vitreous ZnSnO3, reaction Zn-O + H2O → Zn-OH + H-O of one molecule with one Zn-O bond, at one 2 Å bond chosen for a low-energy saddle point, where the Zn under attack has 4 O neighbours and the leaving O has 2 Zn and 1 Sn, its other bonds lying at 97° and 125° to this one / transition-state theory on r²SCAN+rVV10 (remark: not checked against measurements; a learned potential made the glass; other bonds change too; the search is unsure in glasses with a metal; includes a lasting rearrangement of the glass; no tunnelling or back reaction) / log10 of the number of reactions per bond per second at 400 °C when equilibrated with the gas at 1 bar: 2.9 / log10 of the number of reactions per bond per second at 900 °C when equilibrated with the gas at 1 bar: 3.3
ferroelectric orthorhombic hafnium dioxide, Mg_Hf-Sc_Hf complex, charge 0, spin 1/2, about C1 symmetry, nucleus: Hf with 7 O at 2.07 to 2.23 Å, 2.12 Å from the atom with the most spin / r²SCAN on HSE06 geometries (remark: a lower, rearranged state exists; the electron may be partly the host's own; the isotropic part lacks core polarization) / A_iso(¹⁷⁷Hf): -19.4 MHz / ¹⁷⁷Hf dipolar HFC A_dip (A∥ = A_iso + 2A_dip): -0.65 MHz
gallium zinc oxide (amorphous, 1 Ga per 1 Zn), O atom (neighbours Ga at 1.85 Å (which has 4 O), Zn at 1.89 Å (4 O), Zn at 1.98 Å (4 O), Ga at 2.17 Å (5 O); 2.5 Å from the defect) at interstitial H (charge -1; as H on metal; nearest metals Ga at 1.6 Å, Zn at 2.2 Å, Ga at 2.5 Å, Zn at 2.9 Å and Zn at 3.0 Å) / r²SCAN ΔSCF (remark: not checked against measurements; a learned potential made the glass; usually not the lowest form at this charge; without the cell's charged background, about 0.2 eV higher per unit of positive charge) / O 1s core-level binding energy shift relative to the O average in the defect-free film: 0.46 eV
(Zn, Sb) co-doped anatase TiO2 (2 Zn_Ti + 4 Sb_Ti in 12 f.u.), lowest arrangement found, stress-free, space group Cc, the ideal anatase cell's axes a ≤ b / PBEsol on r²SCAN+rVV10 geometries (remark: not checked against measurements) / average Born effective charge of Zn along the a axis: 2.74 e / site-averaged b-axis Born effective charge of zinc: 2.74 e / avg. Zn Born effective charge (BEC, cc component): 2.54 e / average Born effective charge of Ti along the a axis: 5.20 e / site-averaged b-axis Born effective charge of titanium: 5.54 e / avg. Ti Born effective charge (BEC, cc component): 5.12 e
SiF4_ad on the Si termination of tetragonal WSi2(112) already bearing F adatoms at an areal density of 9.6 nm⁻², in-plane cell area 1.24 nm² / r²SCAN+rVV10//rev-vdW-DF2 (remark: the same calculation in rev-vdW-DF2 missed its lab check on clean surfaces; the surface itself rearranges; may include a further rebuilding of the surface) / E_ads (negative if bound): -0.38 eV / change in adsorption energy relative to the clean surface (positive = weaker binding): -0.11 eV
Ge(100)-(2×1), with one H on each dimer atom, O atom (in HO3; bonded to H and O) of reacted O3 (turned into HO3 (with H from the slab, on Ge)), coverage 0.78 per nm² / r²SCAN ΔSCF on r²SCAN+rVV10 geometries (remark: not checked against measurements; other products may be lower; less sure, as electrons probably drifted into a level that the hole pulls down) / ΔBE(O 1s) vs. O bonded to O in O3(g): -4.10 eV / O 1s final-state shift with respect to O bound to O in gas-phase O3: -2.52 eV
vitreous InGaZnO4, reaction Zn-O + NH3 → Zn-NH2 + H-O of one molecule with one Zn-O bond, minimum from a search over such bonds / PBE0-D3(BJ) on r²SCAN+rVV10 geometries (remark: the same calculation in r2SCAN+rVV10 missed its lab check on reaction energies; a learned potential made the glass; the search is unsure in glasses with a metal; the attacked bond doesn't fully break) / ΔEr with respect to the isolated gas molecule and the empty glass host (exothermic if < 0): -0.41 eV
gaseous SbH2(OSiMe3), name: dihydrido(trimethylsiloxo)antimony / binary-encounter-Bethe (BEB) theory on Hartree-Fock orbitals with an ωB97M-V threshold (remark: this method missed its lab check) / peak electron-impact total ionization cross section (TICS): 17.9 Å²